Relaxed structures from a DFT study of interstitial H in amorphous Ga-Zn oxide (Ga:Zn = 1:2)

They can include metastable forms and reference structures, such as a clean host or a free molecule. Learned potentials proposed many of the starting structures, and made any amorphous part.

A periodic cell (Ga24HO84Zn48, charge +1), relaxed in r2SCAN:
157
Lattice="12.5613 0 0 0 12.5613 0 0 0 12.5613" pbc="T T T"
Zn 10.795 8.989 0.038
O 4.716 2.652 0.14
O 1.971 2.941 0.061
Zn 0.395 4.038 0.136
Ga 7.041 11.021 0.238
O 5.463 11.952 0.281
O 2.297 12.121 0.407
Zn 6.391 3.587 0.546
O 6.53 9.263 0.482
O 2.976 9.43 0.648
O 7.562 1.789 0.69
O 11.419 10.876 0.728
Ga 8.94 6.345 0.898
O 0.662 7.744 0.989
O 10.463 7.334 1.074
O 9.117 4.461 1.218
Zn 4.754 9.001 1.237
Zn 3.335 2.625 1.492
O 8.306 11.562 1.462
Zn 3.983 11.885 1.523
Zn 0.764 11.594 1.568
Zn 10.828 3.736 1.786
O 12.363 5.016 1.827
Ga 10.069 11.398 1.903
Ga 11.984 6.838 2.002
O 4.628 7.292 2.036
Zn 1.819 8.867 2.112
O 6.376 4.481 2.2
Zn 6.193 6.403 2.173
Ga 7.974 0.873 2.261
O 9.969 0.663 2.393
O 0.432 0.775 2.494
O 8.06 6.681 2.49
O 3.603 0.919 2.694
O 4.484 10.385 2.7
Ga 8.099 4.302 2.825
O 6.537 0.061 3.13
O 2.21 3.107 3.073
O 1.335 10.657 3.163
Ga 11.414 1.199 3.395
O 8.001 2.488 3.366
Zn 0.521 4.191 3.449
O 10.512 10.421 3.385
Ga 1.933 1.264 3.47
O 11.434 3.037 3.559
O 12.111 7.35 3.73
Ga 5.924 10.985 3.709
Zn 3.933 7.269 3.788
O 2.217 8.128 3.877
Zn 4.997 0.88 4.074
O 7.099 9.67 4.149
O 9.197 4.888 4.196
Zn 12.246 10.987 4.226
Zn 8.746 6.757 4.348
Zn 3.064 10.351 4.263
Zn 3.13 4.189 4.381
O 4.449 5.512 4.475
Zn 8.982 10.191 4.511
O 1.437 5.176 4.778
Ga 1.064 6.979 4.887
O 11.486 0.231 4.958
O 4.646 11.618 4.96
Zn 10.315 3.634 5.125
O 1.771 0.949 5.24
Ga 7.527 2.55 5.159
O 6.933 6.771 5.177
Zn 11.339 8.444 5.182
O 4.638 8.518 5.258
O 9.407 8.369 5.391
Ga 6.443 8.504 5.384
O 5.966 1.68 5.459
Ga 5.737 5.506 5.729
O 12.336 9.96 5.837
O 8.514 11.53 5.773
O 9.14 2.263 5.939
Zn 9.705 0.389 6.012
O 6.844 4.089 6.139
O 3.417 3.453 6.233
O 12.146 6.986 6.286
O 2.767 10.263 6.4
O 2.251 7.204 6.479
Zn 12.532 0.653 6.601
Ga 2.546 1.864 6.628
Ga 3.492 8.54 6.686
Zn 5.207 2.688 6.845
O 11.232 4.085 6.801
Zn 2.87 5.326 6.873
Zn 4.372 11.704 6.856
O 7.11 8.765 7.13
Ga 1.023 10.33 7.11
Ga 10.974 5.861 7.187
O 9.16 6.263 7.155
Ga 8.87 8.099 7.188
Zn 7.452 10.908 7.187
O 4.824 5.78 7.392
O 3.876 0.918 7.485
O 10.787 0.942 7.612
Zn 7.966 4.806 7.598
O 1.058 2.027 7.678
O 0.668 11.911 7.937
Zn 0.725 7.093 7.976
Zn 10.166 2.741 8.062
Zn 0.304 3.746 8.083
O 5.806 11.321 8.175
O 1.539 5.213 8.281
O 4.275 8.514 8.348
O 1.023 9.007 8.443
Zn 6.047 7.61 8.562
O 5.504 3.09 8.687
O 8.62 11.429 8.698
O 8.592 3.514 8.8
O 9.521 8.735 8.759
Zn 10.469 12.178 8.82
O 11.575 6.366 8.856
Ga 5.134 4.851 9.007
Zn 1.319 0.704 9.204
O 6.784 5.802 9.247
Zn 4.482 1.336 9.302
O 11.569 3.294 9.477
Zn 5.225 10.04 9.542
Zn 2.722 8.87 9.588
Zn 7.061 12.157 9.63
Zn 7.262 2.59 9.75
Zn 12.381 9.586 9.837
Zn 10.264 7.438 10.017
Zn 2.12 5.578 10.108
O 6.551 8.723 10.076
Ga 9.042 10.13 10.059
O 10.841 10.867 10.13
O 6.15 1.1 10.297
O 2.835 1.507 10.269
O 3.87 4.798 10.31
Zn 11.367 4.992 10.339
O 3.56 10.466 10.338
Ga 7.906 5.392 10.733
O 2.13 7.437 10.652
O 9.415 1.42 10.828
O 0.168 0.703 10.88
Zn 11.344 2.02 10.897
O 9.671 5.782 10.88
O 11.763 8.186 11.086
O 7.825 11.209 11.146
H 9.141 0.579 11.228
Zn 3.455 3.185 11.245
O 0.876 10.382 11.252
O 7.404 3.767 11.411
O 0.478 5.453 11.371
O 9.12 8.854 11.474
Zn 11.998 11.632 11.563
Ga 7.321 8.343 11.684
Ga 0.697 7.32 11.761
Zn 1.775 1.121 11.941
Ga 2.566 10.565 11.86
O 7.501 6.562 12.221
Zn 5.918 1.123 12.25
Zn 9.034 2.819 12.313
O 11.136 3.064 12.54

A periodic cell (Ga24HO84Zn48, charge +1), relaxed in HSE06:
157
Lattice="12.5613 0 0 0 12.5613 0 0 0 12.5613" pbc="T T T"
Zn 10.79 8.983 0.033
O 4.724 2.66 0.145
O 1.972 2.937 0.066
Zn 0.406 4.05 0.137
Ga 7.039 11.019 0.242
O 5.475 11.963 0.294
O 2.295 12.118 0.399
Zn 6.396 3.59 0.545
O 6.529 9.267 0.486
O 7.568 1.8 0.695
O 2.977 9.445 0.656
O 11.414 10.891 0.726
Ga 8.927 6.372 0.946
O 0.661 7.739 0.983
O 10.468 7.331 1.078
O 9.116 4.491 1.243
Zn 4.751 8.991 1.24
O 8.32 11.581 1.434
Zn 3.338 2.629 1.492
Zn 3.982 11.882 1.519
Zn 0.773 11.602 1.574
Zn 10.832 3.764 1.78
O 12.372 5.025 1.825
Ga 10.072 11.409 1.902
Ga 11.989 6.843 2.002
O 4.622 7.284 2.034
Zn 1.821 8.855 2.11
O 6.398 4.499 2.192
Zn 6.198 6.411 2.172
Ga 7.973 0.865 2.255
O 9.969 0.666 2.401
O 0.439 0.78 2.502
O 8.046 6.772 2.5
O 3.606 0.922 2.694
O 4.483 10.386 2.703
Ga 8.097 4.263 2.827
O 6.553 0.036 3.133
O 2.22 3.108 3.076
O 1.329 10.653 3.161
Ga 11.419 1.206 3.389
O 7.973 2.472 3.37
Zn 0.53 4.183 3.436
O 10.499 10.434 3.382
Ga 1.941 1.271 3.469
O 11.433 3.041 3.55
O 12.114 7.35 3.727
Ga 5.919 10.971 3.712
Zn 3.933 7.259 3.788
O 2.216 8.111 3.872
Zn 5.014 0.861 4.068
O 9.174 4.885 4.186
O 7.091 9.667 4.171
Zn 12.237 10.984 4.228
Zn 8.722 6.755 4.347
Zn 3.059 10.358 4.26
Zn 3.122 4.195 4.395
O 4.455 5.505 4.481
Zn 8.979 10.182 4.522
O 1.431 5.175 4.768
O 11.497 0.241 4.947
Ga 1.064 6.971 4.878
O 4.653 11.61 4.962
Zn 10.309 3.637 5.115
O 1.784 0.962 5.234
Ga 7.52 2.545 5.168
O 6.929 6.769 5.209
Zn 11.341 8.437 5.186
O 4.639 8.506 5.263
O 9.41 8.363 5.403
Ga 6.438 8.498 5.398
O 5.958 1.689 5.457
Ga 5.734 5.501 5.737
O 12.335 9.958 5.837
O 8.529 11.52 5.791
O 9.142 2.256 5.908
Zn 9.715 0.389 5.994
O 6.839 4.085 6.14
O 3.41 3.454 6.24
O 12.146 6.974 6.273
O 2.763 10.253 6.391
O 2.249 7.2 6.471
Zn 12.535 0.652 6.603
Ga 2.547 1.865 6.629
Ga 3.484 8.536 6.677
Zn 5.199 2.696 6.844
O 11.228 4.093 6.793
Zn 2.875 5.331 6.889
Zn 4.377 11.71 6.856
O 7.11 8.759 7.136
Ga 1.025 10.329 7.104
Ga 10.973 5.862 7.184
O 9.163 6.263 7.165
Ga 8.864 8.093 7.189
Zn 7.459 10.9 7.2
O 4.829 5.769 7.403
O 3.876 0.922 7.482
O 10.79 0.932 7.604
Zn 7.971 4.8 7.602
O 1.063 2.033 7.674
O 0.694 11.913 7.921
Zn 0.722 7.096 7.958
Zn 10.183 2.735 8.057
Zn 0.306 3.751 8.074
O 5.803 11.313 8.181
O 1.542 5.219 8.289
O 4.263 8.506 8.337
O 1.021 9.011 8.436
Zn 6.035 7.6 8.57
O 5.494 3.09 8.69
O 8.613 11.428 8.712
O 8.581 3.467 8.757
O 11.583 6.375 8.841
O 9.508 8.738 8.756
Zn 10.444 12.175 8.812
Ga 5.134 4.846 9.019
Zn 1.315 0.714 9.201
Zn 4.482 1.334 9.299
O 6.777 5.789 9.264
O 11.576 3.299 9.471
Zn 5.213 10.024 9.538
Zn 2.719 8.867 9.583
Zn 7.05 12.148 9.638
Zn 7.248 2.606 9.749
Zn 12.386 9.581 9.841
Zn 10.264 7.441 10.003
Zn 2.128 5.591 10.111
O 6.513 8.692 10.097
Ga 9.048 10.129 10.06
O 10.839 10.866 10.122
O 6.154 1.102 10.295
O 2.841 1.514 10.269
O 3.87 4.796 10.316
Zn 11.372 5.003 10.321
O 3.555 10.454 10.348
O 2.125 7.444 10.66
O 9.443 1.405 10.844
Ga 7.9 5.41 10.751
O 9.662 5.778 10.816
O 0.169 0.706 10.88
Zn 11.359 2.037 10.903
O 11.762 8.182 11.083
O 7.796 11.172 11.138
H 9.173 0.57 11.245
Zn 3.458 3.187 11.257
O 0.874 10.382 11.253
O 7.42 3.776 11.412
O 0.478 5.455 11.368
O 9.116 8.858 11.472
Zn 11.995 11.629 11.551
Ga 7.32 8.354 11.688
Ga 0.691 7.317 11.759
Zn 1.779 1.12 11.93
Ga 2.559 10.559 11.861
Zn 5.923 1.128 12.248
O 7.524 6.576 12.232
Zn 9.04 2.816 12.306
O 11.133 3.079 12.542
